Ba₃SnGe₃Se(210) surface [Pnma]
functional: r2SCAN
E_surf: 0.47 J/m²

Heusler Cu2HfAl [Fm-3m], (331) surface
functional: r2SCAN
E_surf: 2.01 J/m²

Hf₈O₁₅(111) surface [P1]
functional: r2SCAN
E_surf: 1.38 J/m²

NiRhAl₂(211) surface [Fm3̄m], treated as non-magnetic
functional: r²SCAN+rVV10
E_surf: 2.28 J/m²

Ba₃Ca₄H₁₂Cl₂(213̄0) surface [P6̄]
functional: r2SCAN
E_surf: 0.51 J/m²

GdGa₁₅As₁₆(110) surface [I4̄3m]
functional: r2SCAN
E_surf: 0.68 J/m²

BaHf4N6 [Cmmm], (311) surface
functional: r2SCAN
E_surf: 1.59 J/m²

Ba₂IrO₄(111) surface [C2]
functional: r2SCAN
E_surf: 0.59 J/m²

Pt₆B(201̄) surface [C2/c]
functional: r2SCAN
remark: perhaps lowered by a distortion
E_surf: 1.67 J/m²

Li₆CuAl₂(101̄0) surface [R3̄m]
functional: r2SCAN
E_surf: 0.87 J/m²

CoNiSi2 [P21], (10-1) surface, no spin
functional: r2SCAN
E_surf: 1.44 J/m²

YRh₂(0001) surface [P6₃/mmc]
functional: r2SCAN
E_surf: 1.86 J/m²

Sc₅Zr₂Ta₃Os₁₀(101) surface [I4/mmm]
functional: r2SCAN
E_surf: 2.88 J/m²

Na₄Sn₃GeP₄(011̄5) surface [R3m]
functional: r²SCAN+rVV10
remark: may be polar
E_surf: 0.69 J/m²

Mg₃Pt₃Au₂B(213̄1) surface [P6̄2m]
functional: r2SCAN
E_surf: 1.29 J/m²

Fe₅Co₄(105) surface [I4/mmm]
functional: r2SCAN
E_surf: 2.87 J/m²

AuReN₂(201) surface [P4₂/mmc]
functional: r2SCAN
E_surf: 0.45 J/m²

BaPbHf₂O₆(112̄3) surface [R3]
functional: r2SCAN
E_surf: 1.31 J/m²

TiTaVCo₃Ge₂Bi(301) surface [Cm], treated as non-magnetic
functional: r2SCAN
remark: may be polar
E_surf: 2.03 J/m²

C1b MnPtSb(100) surface
functional: r2SCAN
E_surf: 1.24 J/m²

Te7O6F30 [P-1], (001) surface
functional: r²SCAN+rVV10
E_surf: 0.14 J/m²

TiWN₃(011) surface [Cmcm]
functional: r2SCAN
E_surf: 1.16 J/m²

Na2GaAlO4 [I-4], (101) surface
functional: r2SCAN
E_surf: 1.30 J/m²

dihafnium sulfide(0001) surface [P6₃/mmc]
functional: r²SCAN+rVV10
E_surf: 1.75 J/m²